{"compound": "tetragonal bismuth arsenate", "space_group": "I4₁/amd", "method": "vdW-DF-cx", "density [g/cm³]": 6.74, "energy above competing phases [meV/atom]": 31, "experiment": "BiAsO4 (rooseveltite, monazite type, P21/c): density 6.86 g/cm³"}